Calculated properties

compound; system; functional; remark; quadrupole coupling constant C_Q of ¹¹⁵In [MHz]
low-density a-InGaZnO₄ model with ρ = 5.53 g·cm⁻³; "In atom (bonded to 4 O and 1 H; to 5 O without the defect; 1.97 Å from the defect) at an O vacancy holding one H (charge +1; as H on metal; the missing O was bonded to 4 In; nearest metals In at 2.2 Å, In at 2.3 Å, In at 2.5 Å, In at 2.5 Å and Ga at 3.5 Å)"; HSE06 on r2SCAN geometries; "such values missed their lab check, which had only other elements; a learned potential made the glass"; 226